Computed values

We ran r²SCAN+rVV10 on a free-standing (011) film of 4 cation layers cut from polar orthorhombic (Pca21) ZrO2 (polar axis c, with 1 × (OH⁻ added on the positive face and H⁺ added on the negative face) per 38 Å² cell) (remark: not checked against measurements) and found that its surface energy per unit area (mean of both faces, relative to the crystal and free H2O at 0 K) is 1.24 J/m², its formation energy relative to monoclinic P21/c bulk and gas-phase H<sub>2</sub>O at 0 K is 763.6 meV per cation and its polymorph energy of the bulk from which the slab was cut, measured from the monoclinic (P21/c) bulk is 34.8 meV per cation.
We ran r²SCAN on r²SCAN+rVV10 geometries on an unsupported (001) nanosheet comprising 6 cationic layers of t-HfO<sub>2</sub> (P42/nmc) (hkl in the 3.6 × 3.6 × 5.2 Å cell setting, 2 NH<sub>3</sub>/25 Å² adsorbed on each face) (remark: not checked against measurements; it may have no barrier to the lower form; only metastable) and found that its surface energy per unit area (mean of both faces, relative to the crystal and free NH3 at 0 K) is 0.56 J/m², its formation energy relative to monoclinic P21/c bulk and gas-phase NH<sub>3</sub> at 0 K is 294.8 meV per cation and its average adsorption energy E<sub>ads</sub> per NH<sub>3</sub> molecule, referenced to the clean slab (negative if favourable) is -0.737 eV.
When a Pca2_1 Hf<sub>0.5</sub>Zr<sub>0.5</sub>O<sub>2</sub> (010) slab in vacuum (12 cation layers) (spontaneous polarization along c, Hf/Zr/Hf/Zr plane sequence, bare slab) is calculated with PBEsol on r²SCAN+rVV10 geometries (remark: not checked against measurements), the surface energy per unit area (mean of both faces) is 1.80 J/m², the relative energy with the bulk monoclinic (P21/c) phase set to zero is 304.4 meV per cation, the polymorph energy of the bulk from which the slab was cut, measured from the monoclinic (P21/c) bulk is 55.2 meV per cation and the absolute electrostatic potential energy difference between the vacuum regions on either side of the slab is 0.00 eV.